Task: estimate the r²SCAN result for As$_{Te}$ in Li$_{3}$SbTe$_{4}$ (P-43m) (substitution level 1/16).
Answer: total spin moment per cell 1 μB and largest local magnetic moment (spin contribution) 0.322 μB

Task: estimate the PBE+D4 result for neutral V$_{N}$ (site 1 of 4) in alpha-silicon nitride (P31c) (supercell of 28 atoms).
Answer: total spin moment per cell 1 μB and largest local magnetic moment (spin contribution) 0.492 μB

Task: estimate the revPBE result for neutral V$_{Si}$ in titanium orthosilicate (Cmmm) (supercell of 24 atoms).
Answer: total spin moment per cell 3.938 μB and largest local magnetic moment (spin contribution) 0.836 μB

Task: estimate the PBE+D3(BJ) result for I$_{Te}$ (next to 3 Ga) in ordered In$_{0.75}$Ga$_{0.25}$Te$_{0.5}$Se$_{0.5}$ (P3m1) (substitution level 1/8) (remark: doubtful).
Answer: total spin moment per cell 0.430 μB and largest local magnetic moment (spin contribution) 0.020 μB

Task: estimate the GGA-PBEsol result for Ga substituting for Sn in MgSnO3 (R32) (12.5% Ga).
Answer: total spin moment per cell 0.996 μB and largest local magnetic moment (spin contribution) 0.128 μB

Q: What does B3LYP give for Y$_{Hf}$ (site 1 of 2) in ordered Hf$_{0.75}$Zr$_{0.25}$O$_{2}$ (Pmm2) (substitution level 1/6) (remark: doubtful)?
A: The total spin moment per cell is 1 μB.

Task: estimate the WC result for neutral V$_{Zr}$ in Zr$_{3}$SiO$_{8}$ (P-43m) (supercell of 48 atoms).
Answer: total spin moment per cell 4 μB and largest local magnetic moment (spin contribution) 0.530 μB

Task: estimate the PBEsol+D3(BJ) result for Pb$_{Al}$ in layered alpha-lithium aluminum oxide (in-plane biaxial strain of +1%, (0001) orientation (pseudocubic {111}), 1-in-13 substitution).
Answer: total spin moment per cell 1 μB and largest local magnetic moment (spin contribution) 0.255 μB